Relaxed structures from a DFT study of a Ga vacancy near the interface of Al2SiO5 on GaN(0001)

They can include metastable forms and reference structures, such as a clean host or a free molecule. Learned potentials proposed many of the starting structures, and made any amorphous part.

A periodic cell (Al30Ga74H4N75O76Si15, charge +3), relaxed in r2SCAN:
274
Lattice="11.4785 0 0 -0.4415 11.47 0 0.5053 -0.5656 23.5528" pbc="T T T"
N 3.572 0.934 0.042
N 0.449 1.675 0.068
N 2.671 3.963 0.088
N 8.065 5.554 0.064
N 10.272 7.838 0.069
N 0.985 10.14 0.051
N 9.374 10.887 0.068
Ga 8.453 0.741 0.482
Ga 5.375 1.484 0.492
N 4.938 6.295 0.524
Ga 3.564 7.589 0.501
Ga 10.67 3.018 0.645
Ga 7.551 3.746 0.56
Ga 4.465 4.452 0.583
Ga 1.401 5.304 0.632
Ga 9.854 6.008 0.642
Ga 6.755 6.876 0.575
Ga 5.862 9.849 0.556
Ga 2.798 10.579 0.601
Ga 2.219 2.191 0.693
Ga 0.562 8.343 0.665
Ga 8.929 9.098 0.708
Ga -0.345 11.389 0.715
N 8.462 0.706 2.477
N 5.388 1.443 2.485
Ga 4.931 6.319 2.537
N 5.837 9.89 2.517
N 2.269 2.203 2.625
N 10.674 2.994 2.602
N 7.578 3.777 2.566
N 4.474 4.453 2.633
N 1.398 5.305 2.602
N 9.766 6.037 2.635
N 6.761 6.864 2.601
N 3.541 7.632 2.592
N 0.529 8.339 2.605
N 8.937 9.117 2.622
N 2.738 10.64 2.565
N -0.356 11.388 2.636
Ga 6.714 0.187 3.159
Ga 3.63 0.942 3.182
Ga 0.506 1.705 3.241
Ga 8.898 2.479 3.163
Ga 5.822 3.214 3.157
Ga 2.71 4.001 3.193
Ga 11.109 4.775 3.225
Ga 7.963 5.571 3.238
Ga 1.845 7.074 3.232
Ga 10.237 7.833 3.228
Ga 4.076 9.378 3.159
Ga 0.986 10.125 3.229
Ga 9.34 10.904 3.215
Ga 7.15 8.622 3.271
N 6.721 0.197 5.131
N 8.923 2.476 5.135
N 5.843 3.2 5.134
N 7.177 8.68 5.149
N 4.077 9.398 5.141
N 3.619 0.954 5.157
N 0.524 1.707 5.197
N 2.71 4.004 5.168
N 11.097 4.777 5.186
N 1.849 7.056 5.195
N 10.248 7.829 5.188
N 0.987 10.124 5.19
N 9.386 10.907 5.168
N 7.88 5.603 5.384
Ga 11.568 -0.084 5.832
Ga 8.491 0.67 5.786
Ga 5.391 1.391 5.787
Ga 2.271 2.182 5.828
Ga 10.681 2.978 5.806
Ga 7.584 3.629 5.834
Ga 1.395 5.274 5.826
Ga 0.501 8.372 5.842
Ga 8.884 9.105 5.766
Ga 5.876 9.844 5.765
Ga 2.731 10.668 5.828
Ga 4.442 4.198 5.853
Ga 9.824 6.08 5.851
Ga 3.421 7.82 5.87
N 6.757 6.177 6.02
N 6.789 6.368 7.292
N 8.515 0.649 7.744
N 5.381 1.444 7.732
N 4.506 4.462 7.718
N 3.676 7.552 7.716
N 8.974 9.073 7.743
N 5.824 9.863 7.735
N 11.591 -0.112 7.802
N 2.314 2.184 7.79
N 10.713 2.957 7.754
N 7.63 3.648 7.754
N 1.461 5.257 7.757
N 9.909 6.027 7.767
N 0.59 8.349 7.792
N 2.761 10.599 7.79
Ga 8.194 5.411 8.317
Ga 4.933 6.233 8.322
Ga 6.73 0.211 8.359
Ga 3.645 0.904 8.441
Ga 0.535 1.675 8.423
Ga 8.98 2.407 8.415
Ga 5.848 3.202 8.408
Ga 2.736 3.972 8.431
Ga 11.196 4.719 8.401
Ga 1.88 7.032 8.416
Ga 10.308 7.817 8.415
Ga 7.236 8.804 8.393
Ga 9.392 10.868 8.445
Ga 4.087 9.34 8.456
Ga 1.006 10.129 8.504
N 8.088 5.527 10.206
N 6.722 0.205 10.271
N 5.825 3.244 10.322
N 11.182 4.729 10.331
N 4.971 6.241 10.261
N 1.911 7.033 10.324
N 10.326 7.802 10.341
N 7.146 8.533 10.251
N 3.649 0.893 10.397
N 0.512 1.67 10.373
N 8.963 2.459 10.358
N 2.754 3.988 10.37
N 4.075 9.279 10.385
N 9.319 10.827 10.417
N 0.992 10.153 10.509
Ga 2.295 2.184 10.911
Ga 7.614 3.767 10.869
Ga 9.852 6.021 10.877
Ga 6.732 6.747 10.868
Ga 5.839 9.866 10.907
Ga 8.449 0.681 11.001
Ga 5.412 1.439 10.965
Ga 10.711 2.98 11.017
Ga 4.516 4.494 11.046
Ga 1.444 5.279 10.994
Ga 0.609 8.307 10.982
Ga 8.922 8.997 11.03
Ga 11.496 -0.083 11.086
Ga 3.659 7.496 11.094
Ga 2.821 10.575 11.156
H 8.87 8.603 12.495
O 6.831 6.397 12.646
O 6.082 10.318 12.594
O 7.571 3.82 12.703
O 9.788 5.653 12.7
O 8.363 1.063 12.849
O 5.471 1.794 12.807
O 2.241 2.071 12.759
O 3.588 7.009 12.847
O 1.014 8.162 12.779
O 11.089 0.356 12.918
O 11.11 3.14 12.899
O 4.176 4.146 12.886
O 1.173 5.45 12.864
O 3.345 10.414 12.903
Al 7.128 2.244 13.422
Al 0.623 1.759 13.537
Al 11.135 4.816 13.511
Al 8.187 5.424 13.517
Al 3.877 2.219 13.608
Al 2.151 6.666 13.777
Al 9.512 0.164 13.926
Si 6.457 10.062 14.11
O 8.145 10.076 14.062
Si 0.56 8.818 14.202
Al 6.344 7.04 14.268
Si 4.276 4.759 14.42
O 10.489 8.87 14.437
O 1.333 10.212 14.429
Si 2.88 10.784 14.395
O 8.12 7.027 14.591
O 5.915 8.639 14.617
O 3.472 0.884 14.655
O 5.565 5.585 14.816
O 8.77 4.466 14.869
Al 8.844 8.612 14.882
O 6.453 -0.285 15.146
O 7.162 2.363 15.088
O 4.087 3.249 15.111
O 2.939 5.503 15.056
O 1.16 7.541 15.098
O 0.787 1.711 15.203
O 11.203 5.234 15.274
O 9.735 0.735 15.502
O 3.547 10.264 15.854
Si 9.768 4.745 16.033
Al 0.092 6.753 16.449
O 8.637 9.166 16.471
Al 5.599 -0.356 16.645
Al 1.039 0.818 16.597
Si 6.683 2.43 16.567
Al 3.603 2.391 16.718
O 5.303 1.535 16.827
O 10.093 3.368 16.875
O 1.746 3.508 16.945
Al 2.744 5.038 16.908
O 9.702 6.117 16.942
O 0.743 10.57 16.882
Al 9.482 1.366 17.041
O 6.611 3.903 17.168
O 2.675 0.978 17.302
O 1.461 6.176 17.421
O 11.151 8.143 17.428
Al 2.644 10.642 17.399
O 3.89 6.652 17.528
O 6.746 6.842 17.549
O 7.765 1.629 17.562
Al 11.706 3.249 17.718
O 3.98 3.898 17.698
O 6.541 10.171 17.767
O 11.298 1.398 17.91
Si 8.142 9.705 17.86
Si 0.383 9.423 17.991
O 9.366 -0.284 18.245
Al 8.436 6.769 18.171
O 2.022 9.062 18.204
O 4.203 10.831 18.212
Si 5.332 6.974 18.28
Al 2.443 7.334 18.4
Al 5.533 4.082 18.497
O 8.392 8.445 18.877
O 4.977 8.302 19.141
O 11.308 4.146 19.161
Al 5.42 10.05 19.185
O 11.242 10.198 19.233
Al 10.74 0.149 19.274
O 8.779 5.338 19.258
O 5.403 5.654 19.338
Al 7.513 1.81 19.413
O 9.159 2.581 19.468
O 6.169 2.926 19.656
Si 9.748 4.135 19.652
O 7.1 0.17 20.022
O 2.205 6.931 20.016
O 10.658 0.92 20.921
O 5.371 9.997 21.037
Al 5.639 5.974 21.066
O 1.747 -0.361 21.321
O 1.389 2.575 21.315
O 10.114 3.877 21.292
O 2.358 4.711 21.316
O 9.414 7.265 21.293
O 6.364 7.525 21.297
O 8.061 9.879 21.324
O 7.64 2.143 21.358
O 4.572 2.475 21.436
O 2.924 9.026 21.38
Al 9.421 2.196 21.528
Si 6.156 2.959 21.53
O 0.377 6.06 21.468
Si 2.409 6.341 21.49
O 0.237 8.652 21.457
Si 6.76 10.806 21.461
Al 0.464 4.24 21.558
O 6.362 4.561 21.647
O 4.094 6.654 21.603
Al 7.965 8.155 21.618
Al 4.599 8.465 21.592
Al 0.808 0.994 21.76
Al 3.04 3.17 21.785
Si 1.517 9.6 21.823
Si 10.894 7.314 21.861
H 4.028 0.385 22.573
H 8.592 4.999 22.596
H 9.882 10.25 22.601
N 7.172 -0.334 23.238
N 9.446 1.96 23.438
N 2.294 6.532 23.378
N 6.293 2.69 23.451
N 11.675 4.19 23.524
N 7.746 8.068 23.539
N 4.628 8.769 23.51

A periodic cell (Al30Ga74H4N75O76Si15, charge +2, net moment 1 μB), relaxed in r2SCAN:
274
Lattice="11.4785 0 0 -0.4415 11.47 0 0.5053 -0.5656 23.5528" pbc="T T T"
N 8.1 5.499 0.036
N 7.265 8.56 0.013
N 3.601 0.893 0.051
N 0.477 1.628 0.068
N 2.698 3.922 0.087
N 10.302 7.817 0.076
N 1.02 10.106 0.057
N 9.399 10.816 0.109
Ga 8.491 0.692 0.499
Ga 5.409 1.432 0.497
Ga 7.582 3.683 0.534
Ga 3.599 7.553 0.524
Ga 4.493 4.406 0.586
Ga 1.44 5.268 0.644
Ga 9.896 5.966 0.623
N 4.962 6.252 0.551
Ga 6.788 6.797 0.602
Ga 5.91 9.79 0.601
Ga 2.827 10.548 0.625
Ga 2.247 2.152 0.699
Ga 10.702 2.974 0.653
Ga 0.594 8.308 0.684
Ga -0.321 11.345 0.73
Ga 8.938 9.033 0.764
N 8.49 0.645 2.486
N 5.42 1.381 2.489
N 7.613 3.693 2.498
N 2.29 2.157 2.63
N 10.704 2.952 2.598
N 4.504 4.388 2.622
N 1.453 5.273 2.598
N 9.854 6.005 2.562
Ga 4.964 6.252 2.556
N 6.808 6.754 2.619
N 3.586 7.595 2.608
N 0.563 8.309 2.618
N 5.887 9.802 2.596
N 2.765 10.602 2.582
N 8.907 9.039 2.707
N -0.35 11.335 2.653
Ga 5.873 3.17 3.149
Ga 6.747 0.137 3.174
Ga 3.658 0.909 3.2
Ga 8.925 2.432 3.176
Ga 2.744 3.957 3.204
Ga 11.159 4.739 3.221
Ga 10.275 7.771 3.245
Ga 4.092 9.34 3.199
Ga 9.346 10.845 3.246
Ga 0.523 1.662 3.251
Ga 8.084 5.46 3.256
Ga 1.887 7.039 3.252
Ga 7.137 8.465 3.326
Ga 1.009 10.091 3.252
N 6.752 0.138 5.144
N 8.953 2.391 5.132
N 5.888 3.177 5.117
N 8.184 5.396 5.122
N 3.649 0.939 5.168
N 0.537 1.657 5.201
N 2.761 3.977 5.17
N 11.22 4.734 5.164
N 1.923 7.048 5.208
N 10.292 7.797 5.193
N 4.084 9.4 5.169
N 0.997 10.107 5.204
N 9.341 10.8 5.2
N 7.06 8.4 5.444
Ga 7.663 3.735 5.749
Ga 11.555 -0.122 5.846
Ga 8.513 0.656 5.817
Ga 5.428 1.396 5.792
Ga 2.285 2.169 5.827
Ga 10.696 2.967 5.779
Ga 4.494 4.177 5.849
Ga 1.456 5.262 5.829
Ga 9.832 5.989 5.755
Ga 3.519 7.781 5.908
Ga 0.544 8.341 5.852
Ga 8.946 9.011 5.88
Ga 5.811 9.895 5.872
Ga 2.73 10.665 5.85
N 6.376 7.285 6.082
N 6.682 7.024 7.468
N 5.385 1.5 7.732
N 10.707 2.996 7.731
N 7.606 3.765 7.706
N 4.529 4.561 7.695
N 9.862 6.075 7.707
N 11.579 -0.073 7.807
N 8.506 0.713 7.763
N 2.317 2.235 7.786
N 1.449 5.302 7.761
N 3.636 7.618 7.773
N 0.581 8.383 7.796
N 8.964 9.131 7.806
N 5.813 9.942 7.797
N 2.748 10.648 7.808
Ga 8.063 5.591 8.163
Ga 4.959 6.345 8.345
Ga 6.73 0.26 8.388
Ga 3.647 0.957 8.435
Ga 0.526 1.722 8.406
Ga 8.95 2.508 8.377
Ga 5.858 3.275 8.373
Ga 2.745 4.034 8.413
Ga 11.152 4.774 8.358
Ga 1.869 7.077 8.429
Ga 10.293 7.842 8.397
Ga 7.182 8.708 8.397
Ga 4.074 9.396 8.492
Ga 0.99 10.164 8.506
Ga 9.37 10.913 8.461
N 8.039 5.614 10.121
N 6.714 0.271 10.298
N 8.945 2.534 10.332
N 5.806 3.304 10.296
N 11.16 4.782 10.299
N 4.945 6.305 10.291
N 1.892 7.089 10.341
N 10.311 7.845 10.324
N 7.138 8.617 10.312
N 3.639 0.951 10.392
N 0.503 1.721 10.364
N 2.742 4.041 10.358
N 4.069 9.341 10.42
N 9.308 10.894 10.425
N 0.977 10.197 10.512
Ga 7.594 3.852 10.812
Ga 9.807 6.064 10.815
Ga 2.284 2.239 10.898
Ga 6.714 6.821 10.868
Ga 5.843 9.935 10.944
Ga 8.447 0.759 10.988
Ga 5.402 1.508 10.955
Ga 10.695 3.036 10.981
Ga 4.504 4.553 11.028
Ga 1.42 5.33 10.966
Ga 0.579 8.351 10.988
Ga 8.917 9.055 11.028
Ga 11.484 -0.033 11.073
Ga 3.64 7.554 11.11
Ga 2.804 10.637 11.148
H 9.01 8.694 12.505
O 6.813 6.432 12.642
O 5.996 10.414 12.645
O 7.552 3.872 12.661
O 9.76 5.688 12.654
O 8.359 1.123 12.846
O 5.457 1.853 12.803
O 2.232 2.108 12.755
O 1.151 5.502 12.843
O 0.964 8.218 12.797
O 11.074 0.393 12.909
O 11.099 3.182 12.877
O 4.158 4.199 12.872
O 3.559 7.085 12.872
O 3.294 10.531 12.908
Al 7.12 2.307 13.404
Al 0.603 1.798 13.515
Al 11.112 4.863 13.467
Al 8.171 5.464 13.481
Al 3.867 2.271 13.595
Al 2.118 6.71 13.774
Al 9.495 0.196 13.908
O 8.119 10.108 14.038
Si 6.434 10.102 14.131
Si 0.534 8.867 14.227
Al 6.334 7.072 14.258
Si 4.255 4.807 14.403
O 1.309 10.267 14.45
Si 2.847 10.859 14.405
O 10.473 8.933 14.514
O 8.113 7.059 14.578
O 5.902 8.667 14.615
O 3.456 0.962 14.699
O 8.729 4.49 14.835
O 5.536 5.635 14.82
Al 8.812 8.652 14.878
O 2.905 5.527 15.035
O 7.124 2.375 15.08
O 4.086 3.298 15.099
O 1.134 7.578 15.112
O 6.471 -0.286 15.227
O 0.754 1.685 15.181
O 11.171 5.257 15.239
O 9.715 0.721 15.503
O 3.518 10.303 15.849
Si 9.74 4.745 15.992
Al 11.545 6.75 16.444
O 8.532 9.18 16.466
Al 0.979 0.763 16.561
Si 6.647 2.419 16.562
Al 5.553 -0.332 16.677
Al 3.532 2.363 16.651
O 5.259 1.528 16.831
O 10.072 3.351 16.802
O 1.728 3.49 16.842
Al 2.721 5.018 16.875
O 9.674 6.099 16.927
O 0.696 10.521 16.886
Al 9.449 1.357 17.038
O 6.554 3.886 17.175
O 2.614 0.948 17.283
O 1.438 6.159 17.407
Al 2.587 10.622 17.39
O 3.864 6.578 17.486
O 11.103 8.109 17.464
O 7.733 1.623 17.564
Al 11.691 3.225 17.624
O 6.736 6.806 17.556
O 3.914 3.842 17.701
O 11.275 1.381 17.874
Si 8.116 9.693 17.888
O 6.511 10.17 17.875
Si 0.349 9.388 18.013
O 9.359 -0.303 18.236
Al 8.433 6.739 18.172
Si 5.304 6.88 18.244
O 1.994 9.024 18.197
O 4.146 10.789 18.222
Al 2.437 7.296 18.394
Al 5.463 4.002 18.501
O 8.395 8.414 18.872
O 11.328 4.156 19.049
O 4.886 8.189 19.11
Al 5.306 9.89 19.149
O 11.228 10.189 19.247
Al 10.728 0.148 19.263
O 8.801 5.318 19.264
O 5.364 5.591 19.323
Al 7.562 1.864 19.436
O 9.219 2.571 19.392
Si 9.802 4.121 19.609
O 6.145 2.884 19.66
O 2.223 6.913 20.02
O 7.349 0.283 20.198
O 10.687 0.912 20.909
Al 5.608 5.971 21.038
O 5.455 9.974 20.963
O 10.205 3.846 21.24
O 1.764 -0.389 21.317
O 1.425 2.545 21.317
O 2.407 4.683 21.318
O 9.458 7.215 21.299
O 6.383 7.499 21.28
O 4.588 2.394 21.442
O 7.726 2.381 21.35
O 2.985 9.061 21.376
O 8.123 9.789 21.364
Al 9.472 2.19 21.532
Si 6.155 2.949 21.545
O 0.433 6.034 21.492
Si 2.419 6.315 21.497
O 0.293 8.614 21.452
Si 6.854 10.757 21.468
Al 0.519 4.205 21.591
O 4.097 6.672 21.611
Al 7.995 8.079 21.649
Al 4.638 8.466 21.631
O 6.232 4.554 21.68
Al 0.831 0.966 21.759
Al 3.076 3.131 21.788
Si 1.558 9.582 21.831
Si 10.935 7.289 21.874
H 4.057 0.349 22.582
H 8.614 4.961 22.569
H 9.897 10.155 22.644
N 7.212 -0.401 23.256
N 9.489 1.901 23.423
N 6.311 2.635 23.44
N 2.326 6.502 23.391
N 11.718 4.143 23.518
N 4.672 8.745 23.536

A periodic cell (Al30Ga74H4N75O76Si15, charge +2, net moment 1 μB), relaxed in r2SCAN:
274
Lattice="11.4785 0 0 -0.4415 11.47 0 0.5053 -0.5656 23.5528" pbc="T T T"
N 3.575 0.948 0.047
N 0.453 1.689 0.072
N 2.675 3.977 0.095
N 8.069 5.568 0.069
N 10.276 7.85 0.074
N 0.99 10.153 0.053
N 9.378 10.902 0.068
Ga 8.455 0.756 0.49
Ga 5.38 1.497 0.501
N 4.945 6.309 0.524
Ga 3.568 7.602 0.514
Ga 7.555 3.763 0.578
Ga 4.471 4.465 0.596
Ga 1.406 5.317 0.649
Ga 6.763 6.889 0.593
Ga 5.864 9.861 0.564
Ga 2.802 10.593 0.61
Ga 2.223 2.206 0.707
Ga 10.672 3.029 0.659
Ga 9.854 6.021 0.662
Ga 0.568 8.355 0.673
Ga 8.934 9.114 0.715
Ga -0.34 11.402 0.722
N 8.465 0.723 2.478
N 5.391 1.46 2.486
Ga 4.938 6.333 2.546
N 5.839 9.906 2.517
N 2.275 2.22 2.634
N 10.676 3.008 2.61
N 7.581 3.799 2.576
N 4.48 4.466 2.634
N 1.401 5.318 2.612
N 9.764 6.052 2.645
N 6.766 6.882 2.61
N 3.543 7.644 2.588
N 0.535 8.352 2.607
N 8.946 9.134 2.622
N 2.742 10.653 2.568
N -0.349 11.405 2.639
Ga 6.716 0.202 3.169
Ga 3.636 0.956 3.195
Ga 8.898 2.496 3.183
Ga 5.828 3.228 3.177
Ga 2.72 4.018 3.217
Ga 11.108 4.791 3.244
Ga 1.85 7.087 3.246
Ga 10.243 7.847 3.24
Ga 4.08 9.389 3.169
Ga 0.99 10.138 3.239
Ga 9.345 10.922 3.224
Ga 0.511 1.721 3.256
Ga 7.959 5.594 3.291
Ga 7.158 8.643 3.284
N 6.72 0.22 5.129
N 8.921 2.493 5.144
N 5.847 3.211 5.141
N 7.199 8.738 5.146
N 4.078 9.4 5.14
N 3.625 0.963 5.162
N 0.538 1.73 5.206
N 2.739 4.033 5.184
N 11.089 4.797 5.198
N 1.861 7.067 5.201
N 10.261 7.844 5.188
N 0.991 10.136 5.194
N 9.399 10.937 5.167
N 7.859 5.614 5.42
Ga 11.577 -0.065 5.843
Ga 8.491 0.688 5.792
Ga 5.396 1.413 5.8
Ga 2.29 2.206 5.838
Ga 10.678 2.993 5.815
Ga 7.586 3.683 5.842
Ga 1.396 5.285 5.836
Ga 8.906 9.132 5.772
Ga 5.876 9.867 5.772
Ga 2.737 10.674 5.833
Ga 4.491 4.268 5.871
Ga 9.784 6.102 5.859
Ga 3.443 7.815 5.886
Ga 0.509 8.379 5.851
N 6.683 6.213 6.054
N 6.799 6.579 7.445
N 8.512 0.649 7.743
N 5.39 1.427 7.741
N 4.514 4.46 7.743
N 3.683 7.532 7.727
N 8.974 9.067 7.732
N 5.834 9.834 7.726
N 11.584 -0.115 7.808
N 2.316 2.184 7.797
N 10.709 2.955 7.76
N 7.623 3.655 7.768
N 1.452 5.255 7.765
N 9.88 6.022 7.775
N 0.595 8.342 7.796
N 2.76 10.594 7.791
Ga 7.188 8.529 8.204
Ga 8.135 5.434 8.329
Ga 4.989 6.23 8.343
Ga 6.739 0.159 8.351
Ga 3.651 0.899 8.438
Ga 0.53 1.671 8.422
Ga 8.966 2.409 8.413
Ga 5.852 3.187 8.413
Ga 2.742 3.975 8.431
Ga 11.177 4.725 8.399
Ga 1.891 7.028 8.42
Ga 10.298 7.815 8.403
Ga 4.098 9.329 8.443
Ga 9.363 10.836 8.433
Ga 1.003 10.126 8.502
N 8.088 5.508 10.232
N 7.142 8.484 10.156
N 6.721 0.185 10.27
N 5.825 3.224 10.332
N 11.18 4.721 10.334
N 4.964 6.225 10.291
N 1.911 7.025 10.331
N 10.327 7.791 10.336
N 3.647 0.883 10.396
N 0.51 1.659 10.376
N 8.961 2.446 10.362
N 2.75 3.976 10.375
N 4.074 9.265 10.375
N 9.314 10.813 10.409
N 0.994 10.144 10.51
Ga 5.874 9.818 10.839
Ga 2.293 2.171 10.907
Ga 7.613 3.753 10.873
Ga 9.847 6.013 10.874
Ga 6.733 6.743 10.874
Ga 8.447 0.665 10.986
Ga 5.415 1.417 10.96
Ga 10.708 2.971 11.009
Ga 4.516 4.48 11.042
Ga 1.443 5.27 10.986
Ga 0.603 8.298 10.975
Ga 8.882 8.973 10.972
Ga 11.486 -0.099 11.074
Ga 3.664 7.486 11.097
Ga 2.831 10.562 11.144
H 8.808 8.598 12.449
O 6.08 10.195 12.56
O 7.569 3.803 12.712
O 9.788 5.644 12.707
O 6.825 6.385 12.659
O 8.344 1.039 12.842
O 5.464 1.775 12.81
O 2.237 2.058 12.76
O 1.016 8.155 12.779
O 11.081 0.346 12.914
O 11.106 3.13 12.9
O 4.172 4.135 12.89
O 1.177 5.442 12.863
O 3.588 7.015 12.862
O 3.343 10.437 12.902
Al 7.121 2.227 13.419
Al 0.615 1.746 13.53
Al 11.14 4.808 13.501
Al 8.183 5.414 13.511
Al 3.872 2.215 13.604
Al 2.144 6.667 13.77
Al 9.503 0.151 13.913
Si 6.445 10.033 14.087
O 8.133 10.069 14.06
Si 0.555 8.814 14.195
Al 6.344 7.03 14.276
Si 4.27 4.756 14.418
O 10.484 8.874 14.419
O 1.332 10.206 14.43
Si 2.875 10.789 14.393
O 8.123 7.021 14.595
O 3.463 0.889 14.672
O 5.925 8.625 14.665
O 5.554 5.582 14.829
O 8.741 4.467 14.884
Al 8.839 8.608 14.866
O 6.422 -0.293 15.098
O 7.169 2.346 15.089
O 4.087 3.245 15.113
O 2.93 5.495 15.057
O 1.147 7.536 15.098
O 0.776 1.696 15.199
O 11.194 5.223 15.269
O 9.722 0.723 15.493
O 3.542 10.26 15.85
Si 9.76 4.739 16.027
Al 0.089 6.745 16.449
O 8.66 9.161 16.465
Al 5.6 -0.37 16.619
Al 1.044 0.814 16.595
Si 6.685 2.424 16.564
Al 3.611 2.374 16.705
O 5.308 1.522 16.82
O 10.085 3.355 16.862
O 1.738 3.5 16.933
Al 2.738 5.025 16.899
O 9.708 6.109 16.946
O 0.745 10.565 16.883
Al 9.482 1.364 17.026
O 6.601 3.895 17.166
O 2.677 0.972 17.308
O 1.461 6.168 17.419
O 11.156 8.135 17.437
Al 2.648 10.636 17.398
O 3.891 6.649 17.529
O 6.75 6.831 17.546
O 7.769 1.631 17.565
Al 11.697 3.245 17.703
O 3.972 3.885 17.698
O 6.55 10.174 17.745
Si 8.152 9.704 17.845
O 11.297 1.396 17.905
Si 0.386 9.42 17.993
O 9.371 -0.286 18.239
Al 8.439 6.769 18.167
O 2.025 9.057 18.205
O 4.213 10.824 18.2
Si 5.336 6.971 18.274
Al 2.441 7.326 18.397
Al 5.526 4.078 18.497
O 8.392 8.446 18.867
O 11.3 4.155 19.134
O 4.995 8.304 19.129
Al 5.436 10.053 19.174
O 11.245 10.199 19.233
Al 10.742 0.151 19.272
O 8.78 5.344 19.264
O 5.402 5.653 19.337
Al 7.514 1.815 19.414
O 9.157 2.59 19.474
Si 9.753 4.142 19.65
O 6.168 2.926 19.656
O 7.107 0.17 20.014
O 2.205 6.934 20.017
O 10.661 0.927 20.918
O 5.375 10.001 21.029
Al 5.644 5.981 21.066
O 1.745 -0.352 21.321
O 1.39 2.587 21.324
O 10.128 3.883 21.288
O 2.36 4.721 21.325
O 9.418 7.277 21.296
O 6.37 7.532 21.297
O 8.063 9.884 21.323
O 7.64 2.144 21.358
O 4.574 2.487 21.441
O 2.926 9.036 21.378
Al 9.423 2.205 21.531
Si 6.16 2.966 21.541
O 0.377 6.067 21.473
Si 2.414 6.351 21.494
O 0.242 8.659 21.46
Si 6.763 10.812 21.46
Al 0.469 4.252 21.588
O 6.371 4.568 21.641
O 4.098 6.665 21.598
Al 7.967 8.162 21.631
Al 4.601 8.476 21.599
Al 0.809 1.004 21.766
Al 3.042 3.181 21.797
Si 1.521 9.611 21.828
Si 10.898 7.323 21.869
H 4.029 0.401 22.579
H 8.595 5.015 22.602
H 9.886 10.265 22.601
N 7.174 -0.323 23.234
N 9.449 1.975 23.44
N 2.299 6.544 23.38
N 6.299 2.703 23.452
N 11.678 4.204 23.538
N 7.751 8.08 23.545
N 4.63 8.782 23.51
